DFT results

According to DFT (PBEsol), 14H-SiC (ε_[11-20] = +0.8%, uniaxial) has an energy difference ΔE with respect to the unstrained lattice of 0.925 meV atom⁻¹ and a longitudinal stress in uniaxial tension (+) or compression (−) of 3.626 GPa.

According to CHGNet 0.3.0 (machine-learned potential), B1 NaBr (-1.2% (001) biaxial strain) has an energy difference ΔE with respect to the unstrained lattice of 0.905 meV atom⁻¹ and a mean in-plane stress (negative in compression) of -0.434 GPa.

At the DFT (PBE) level, orthorhombic ZrTiNbN<sub>3</sub> (Imm2) ((001)-plane biaxial strain: +1.6%, cell clamped out of plane) (remark: doubtful) shows an energy difference ΔE with respect to the unstrained lattice of 10.34 meV atom⁻¹.

According to MACE-MPA-0 (machine-learned potential), monoclinic Li<sub>4</sub>NbCu<sub>3</sub>O<sub>8</sub> (C2/m) (+3% (001) biaxial strain) has an energy difference ΔE with respect to the unstrained lattice of 10.90 meV atom⁻¹ and a mean in-plane stress (negative in compression) of 5.573 GPa.

According to GFN1-xTB (tight binding), hexagonal WSSe (P-6m2) (+4.5% (0001) biaxial strain) has an energy difference ΔE with respect to the unstrained lattice of 45.70 meV atom⁻¹ and a mean in-plane stress (negative in compression) of 8.484 GPa.

According to MACE-MPA-0 (machine-learned potential), rhombohedral ScBiMn<sub>2</sub>O<sub>6</sub> (R3) (ε_[0001] = +3.6%, uniaxial) has an energy difference ΔE with respect to the unstrained lattice of 6.679 meV atom⁻¹ and a longitudinal stress in uniaxial tension (+) or compression (−) of 4.655 GPa.

According to DFT (PBE), In5GaP2Sb4 (Cm) (+2% biaxial strain in the (001) plane) has an energy difference ΔE with respect to the unstrained lattice of 6.707 meV atom⁻¹ and a mean in-plane stress (negative in compression) of 1.672 GPa.

At the MACE-MPA-0 (machine-learned potential) level, monoclinic IrNi<sub>3</sub>Ge<sub>2</sub>Si<sub>2</sub> (Pm) (+2% (001) biaxial strain) shows an energy difference ΔE with respect to the unstrained lattice of 7.098 meV atom⁻¹ and a mean in-plane stress (negative in compression) of 4.073 GPa.